Simulation summary

r2SCAN predicts that Ge2 Ru2 Th1 (#139) has a minimum optical phonon frequency ω_min at the Γ point (imaginary modes negative) of 87.84 cm⁻¹.
PBE gives Ni2 Ru1 Si6 (#164) a minimum optical phonon frequency ω_min at the Γ point (imaginary modes negative) of 73.62 cm⁻¹.
Experimentally, unstrained ZrO2 (baddeleyite, P21/c) has a size of the birefringence of 0.07 (single crystal, at 589 nm). Experimentally, unstrained ZrO2 (phase not stated) has an electronic permittivity of 4.84 and a refractive index of 2.2 (average index). PBEsol gives rutile-type ZrO2 (P42/mnm) (+0.5% biaxial strain in the (001) plane) a minimum optical phonon frequency ω_min at the Γ point (imaginary modes negative) of 121.2 cm⁻¹, an average high-frequency dielectric constant of 5.141, a long-wavelength refractive index n∞ averaged over polarisation directions of 2.267 and a signed birefringence (nε − nω) of 0.142.
r²SCAN+D3(BJ)-ATM gives Ge1 Hf1 O6 Sr2 (#225) a minimum optical phonon frequency ω_min at the Γ point (imaginary modes negative) of -82.59 cm⁻¹, an average high-frequency dielectric constant of 4.000, a long-wavelength refractive index n∞ averaged over polarisation directions of 2.000 and a signed birefringence (nε − nω) of 0.000.
PBEsol predicts that O6 Sn3 Zr1 (#123) has a minimum optical phonon frequency ω_min at the Γ point (imaginary modes negative) of -178.3 cm⁻¹.
PBEsol predicts that Si1 Sn2 (#156) has a minimum optical phonon frequency ω_min at the Γ point (imaginary modes negative) of 34.88 cm⁻¹.
MACE-MPA-0 (machine-learned potential) gives MgCdGa4O8 (F-43m) a minimum optical phonon frequency ω_min at the Γ point (imaginary modes negative) of 121.0 cm⁻¹.
MACE-MPA-0 (machine-learned potential) predicts that Sn2HfRuO6 (C2/m) has a minimum optical phonon frequency ω_min at the Γ point (imaginary modes negative) of 34.17 cm⁻¹.